Simulation summary

crystal; symmetry; theory; incompressibility [GPa]
Sc4GeTe3; Pm-3m; r2SCAN meta-GGA; 72
Nb₅W₃; No. 123; r2SCAN meta-GGA; 220
BiGeSbO₆; No. 149; r2SCAN meta-GGA; 159
Li3Co2GaO6; P-3m1; r2SCAN+U; 156
Ir2TiAl; I4/mmm; r2SCAN meta-GGA; 251
SrCaYRuO6; P21; r2SCAN meta-GGA; 150
Ti₁₀Si₃As₃; No. 189; r2SCAN meta-GGA; 142
ScTi₂Al₅; No. 139; r2SCAN meta-GGA; 105
BaSi6N8; Imm2; r2SCAN meta-GGA; 171
TaNbO4; P21; r2SCAN meta-GGA; 242
KPt₄Ge₂; No. 136; r2SCAN meta-GGA; 148
U2Co2In; P4/mbm; r2SCAN meta-GGA; 90